Simulation summary

a-SiO2, reaction Si-O + H2O → Si-OH + H-O of one molecule with one Si-O bond, lowest found in a search over such bonds by rev-vdW-DF2 on r²SCAN+rVV10 geometries (remark: barely checked against measurements; a learned potential made the glass; probably about 0.2 eV too low, to judge by coupled cluster on molecules; the attacked bond doesn't fully break) → E_TS (vs. free gas + empty glass) 0.37 eV
gas-phase reaction Ru(EtCp)(dmpd) + H2O → Ru(dmpd)(OH) + EtCpH, dmpd: 2,4-dimethylpentadienyl by transition-state theory on ωB97M-V//PBE0-D3(BJ) (remark: not checked against measurements; the saddle lies below the separated products; the barrier from the reactants' complex may be much higher) → common logarithm of the pseudo-unimolecular rate constant in s⁻¹ at 200 °C with the co-reactant at 100 Pa -18.2, common logarithm of the pseudo-unimolecular rate constant in s⁻¹ at 300 °C with the co-reactant at 100 Pa -14.7, common logarithm of the pseudo-unimolecular rate constant in s⁻¹ at 400 °C with the co-reactant at 100 Pa -12.1
monoclinic (P21/c) ZrO2 with Gd on 6.25% of the cation sites, Sc on 6.25% of the cation sites and compensating vacancies on 3.12% of the O sites, stress-free, one quasi-random Zr28Gd2Sc2O62 cell by DFT (LDA) → mean strain-clamped static permittivity, electronic plus ionic 19.0, smallest principal component of the clamped static dielectric tensor 16.5, second-largest principal static permittivity at constant strain 19.3, largest principal static dielectric constant at fixed strain 21.2
single magnesium atom supported on bare α-Al2O3(0001), unreacted with the surface by DFT-PBEsol (remark: the same calculation in r2SCAN+rVV10 missed its lab check) → atomic binding energy to the surface, referenced to the atom in vacuum (positive if bound) 1.29 eV
gas-phase dissociative ionization e⁻ + GeMe3(OCH2CF3) → GeMe2(OCH2CF3)⁺ + CH3 + 2 e⁻ by r²SCAN-D4//ωB97X-D3(BJ) (remark: not checked against measurements) → thermochemical onset at 0 K 9.62 eV
a-InGaO (In:Ga = 1:2), Ga atom (neighbours O at 1.87, 1.97, 2.03 and 2.10 Å; H at 1.55 Å; nearest metal Ga at 2.78 Å; 1.55 Å from the defect) at interstitial H (charge -1; as H on metal; nearest metals Ga at 1.5 Å, Ga at 2.2 Å, Ga at 2.8 Å, Ga at 3.1 Å and Ga at 3.7 Å) by DFT-r2SCAN (remark: not checked against measurements; a learned potential made the glass; usually not the lowest form at this charge; includes a lasting rearrangement of the glass; without the cell's charged background, about 0.2 eV higher per unit of positive charge; with the core hole its sign may differ) → initial-state Ga 1s core-level binding energy shift relative to the Ga average in the defect-free film -0.35 eV, initial-state ΔBE(Ga 1s) vs. the same atom without the defect -0.35 eV
amorphous InGaZnO4 with a surface OH density of 6.9 nm⁻², reaction O-GaCl2* + H2O → O-GaCl(OH)* + HCl (co-reactant's ligand exchange; following O-H* + GaCl3 → O-GaCl2* + HCl; the grafted Ga is bonded to one O and one OH of the surface), 1.16 nm² cell by transition-state theory on RPBE//r²SCAN+rVV10 (remark: r2SCAN+rVV10 missed its lab check on barriers; one patch of a glass that a learned potential made; the barrier may be largely the molecule's release from another site; the products lie above the transition state) → log10 of the number of barrier crossings per second per free site from the gas at 1 Torr and 100 °C -6.8, log10 of the number of barrier crossings per second per free site from the gas at 1 Torr and 200 °C -4.9, log10 of the number of barrier crossings per second per free site from the gas at 1 Torr and 300 °C -3.7, log10 of the number of barrier crossings per second per free site from the gas at 1 Torr and 400 °C -2.7, log10 of the rate constant (s⁻¹) for reaction from the adsorbed state at 100 °C 2.3
gas-phase dissociative ionization e⁻ + Mg(NH2)(NEt2) → Mg(NH2) + NEt2⁺ (rearranged) + 2 e⁻ by r²SCAN-D4//ωB97X-D3(BJ) (remark: not checked against measurements) → thermochemical onset at 0 K 8.03 eV
GaN(0001), with three Cl for every four top Ga atoms, etch step *GaCl + HCl(g) → *GaCl-Cl + H (on 1 N) (HCl splitting its H-Cl bond), at a site where one N atom starts bonded to Ga at 1.93, Ga at 1.94, Ga at 1.95, Ga at 1.98 Å, 1.05 nm² cell by RPBE//r²SCAN+rVV10 (remark: not checked against measurements; a higher saddle may lie on the way; a lower path may exist; the polar slab has an unscreened field; the saddle covers only a later part of the step; the saddle covers only part of the step) → barrier height for the reverse reaction 1.01 eV
amorphous HfO2 with 6.7 OH/nm², reaction MoO2Cl2 → MoO2Cl* + Cl* at a full inhibitor layer of butanethiol (bound by BuSH + OH* → C4H9S* + H2O; 3.3 per nm²), less one molecule per cell,, 1.19 nm² cell, gas at 10 Pa by transition-state theory on HSE06-D3(BJ)//r²SCAN+rVV10 (remark: not checked against measurements; from a constrained structure, not a true saddle; in the adsorbed product the ligand only bridges to the surface; one patch of a glass that a learned potential made; the product can fall back, so it assumes a further step that takes 1 s; with estimated vibrations) → log10(r_net / s⁻¹) per site at 250 °C, competing reactions neglected -0.3, log10(r_net / s⁻¹) per site at 400 °C, competing reactions neglected -3.3, log10(r_net / s⁻¹) per site at 550 °C, competing reactions neglected -5.2
Si(111), with one H on each top Si atom, then modified (added H: 1.7 per nm²), recoil ejection of SiH from the surface, kick along the outward normal to the group SiH as a whole, which has 3 Si-Si bonds to the surface and whose Si lies 1.50 Å below the highest atom, 1.15 nm² cell at 0 K, one trajectory after a recoil of 9.896 eV by r²SCAN molecular dynamics → vertical displacement of SiH at 6.73 fs 0.54 Å, vertical displacement of SiH at 13.92 fs 1.06 Å, vertical displacement of SiH at 22.43 fs 1.58 Å, vertical displacement of SiH at 33.52 fs 2.08 Å, vertical displacement of SiH at 47.79 fs 2.51 Å, vertical displacement of SiH at 70.28 fs 3.01 Å
gaseous W(CO)5(CNMe), name: pentacarbonyl(methyl isocyanide)tungsten by ωB97X-D3(BJ) → shortest W–C bond length (central atom to ligand) 2.039 Å, maximum W–C distance (central atom to ligand) 2.133 Å, C-W-C bond angle (min.) 90 degrees, widest angle at tungsten between two W–C bonds 180 degrees
hcp Ru(0001) with an ordered adlayer of one H atom per primitive surface cell, primitive surface cell by LAK + Boltzmann transport (remark: the same calculation in r2SCAN missed its lab check; the layer's order was imposed; the layer has no moiré or disorder to scatter from) → surface diffuseness 1 − p (0 = fully specular) 0.018, surface-scattering contribution to the resistivity–thickness product per surface, thick-film limit 0.13 μΩ cm nm
Al(CH3)2I(ads) → Al(CH3)2(ads) + I(ads) on Al-terminated Al3Ta(110) by RPBE//rev-vdW-DF2 (remark: this method puts whole depositions too far uphill) → surface reaction energy ΔE, each adsorbate in its own cell 0.13 eV
SiC (F-43m), Ge_C at the (111) CTB, a rotation twin, charge 0 by PBEsol on r²SCAN geometries (remark: not checked against measurements) → ΔE_seg (site adjacent to the fault plane, nearest position, negative = segregation favored) -0.033 eV
fluorinated beta-Ga2O3(010), 11.6 F/nm², ligand transfer F* + NbCl5 → Cl* + NbFCl4, which hands Cl to a top Ga atom (originally bonded to 3 F and 2 O), 1.37 nm² cell by r²SCAN+rVV10 (remark: this method missed its lab check on barriers; a higher saddle may lie on the way; a lower path may exist; the ligand ends on another atom; the surface is metastable, as it has a lower form) → maximum energy climb along the path through desorption, from any state to a later one 1.44 eV